At the DFT-r2SCAN level, Au diffusing by the vacancy mechanism in iridium monosilicide (IrSi) (space group No. 62) (on Ir's site, paired with a vacancy of Ir, axes b < a < c) shows a Bader charge of Au (in the lowest state) of -0.70 e, a magnetic moment of Au (in the lowest state) of 0 μB, a relaxation volume (in the lowest state) of 0.2 Å³, a shortest Au-Si distance (in the lowest state) of 2.50 Å and a shortest Au-Ir distance (in the lowest state) of 2.79 Å.
At the DFT-r2SCAN level, Au diffusing by the vacancy mechanism in tungsten carbide (WC) (space group No. 187) (on W's site, paired with a vacancy of W) shows a Bader charge of Au (in the lowest state) of 0.10 e, a magnetic moment of Au (in the lowest state) of 0 μB, a relaxation volume (in the lowest state) of 1.2 Å³ and a shortest Au-C distance (in the lowest state) of 2.17 Å.